Task: estimate the r2SCAN shifted to the HSE06 gap result for V2S3 [P21/m].
Answer: real part of the refractive index for E ∥ b at 589 nm 3.30, refractive index at 589 nm in a direction 24° from the a axis 3.63 and refractive index at 589 nm at 37° to the c axis 4.70

Task: estimate the r2SCAN+U shifted to the HSE06 gap result for Sr2MnMoO6 [I4/m].
Answer: index of refraction at 589 nm for light polarized perpendicular to the c-axis 2.00 and RI at 589 nm (along c) 2.40